| crystal | system | theory | remark | quadrupole coupling C_Q of ⁶⁷Zn [MHz] |
|---|---|---|---|---|
| amorphous In-Zn-O with In:Zn = 1:5 | Zn atom (bonded to 4 O and 1 H; to 4 O without the defect; 1.68 Å from the defect) at an O vacancy holding two H (charge 0; as two H on metals; the missing O was bonded to 4 Zn; nearest metals Zn at 1.9 Å, Zn at 1.9 Å, Zn at 2.3 Å, Zn at 2.4 Å and Zn at 3.1 Å) | LAK on r²SCAN geometries | such values missed their lab check; a learned potential made the glass | 30.1 |